{"formula": "L10 FeNi", "sg": "P4/mmm", "xc": "r2SCAN", "total magnetic moment per atom [μ_B/atom]": 1.7, "experiment": "Fe0.5Ni0.5 (alloy, Fm-3m): saturation moment per atom = 1.56 μB (single crystal, 300 K, disordered, volume magnetization)"}
{"formula": "Zn2Cd4Se3Te3", "sg": "Cm", "xc": "TPSS", "remark": "doubtful: it includes the strain energy of another functional's geometry", "heat of formation [eV per atom]": -0.5}
{"formula": "InGaAl2O6", "sg": "R3", "case": "neutral Al vacancy (site 1 of 2), 40-atom cell", "xc": "LAK", "calculated width of the largest electronic gap close to EF [eV]": 3.606, "calculated occupied-unoccupied gap [eV]": 0.000}
{"formula": "FeZr6Te2", "sg": "P-62m", "xc": "r2SCAN", "heat of formation [eV per atom]": -0.5}
{"formula": "w-BN", "sg": "P63mc", "case": "(11-20) surface, 7.7 Å film", "xc": "PBE", "electron affinity [eV]": 2.7, "experiment": "BN (cubic, F-43m): electron affinity = -0.3 eV"}
{"formula": "TaRhTe4", "case": "sheet", "xc": "RPBE", "work function Φ [eV]": 4.4}
{"formula": "NbLiO2", "sg": "P6_3/mmc", "case": "(11-20)-oriented surface, 7.2 Å slab", "xc": "r2SCAN", "electron affinity [eV]": 2.5}
{"formula": "ordered PtGe0.25Si0.75", "sg": "P2_1/m", "case": "Ag_Pt center (next to 2 Ge, 4 Pt and 4 Si), x_Ag = 6.25%", "xc": "PBEsol", "near-Fermi-level density of states (DOS, window half-width ≈ 0.4 eV) [states/eV per atom]": 0.277}